crystal & space group & case & functional & result \\
\hline
Ti$_{4}$CO$_{5}$ & No. 2 & point defect Mn$_\text{Ti}$ (next to 1 C and 5 O), on 1 of 12 sublattice sites & r2SCAN & lattice constant a 2.999 Å; lattice constant b 5.918 Å; lattice constant c 6.499 Å; mean distance from the doped site to its 6 nearest neighbours 2.190 Å; change in volume per atom -0.623 % \\
Zr$_{2}$Hf & No. 189 & point defect Ta$_\text{Zr}$ (next to 6 Hf and 6 Zr), 25% Ta doping & r2SCAN & lattice constant a 5.488 Å; lattice constant c 5.082 Å; mean distance from the doped site to its 12 nearest neighbours 3.127 Å; change in volume per atom -4.426 % \\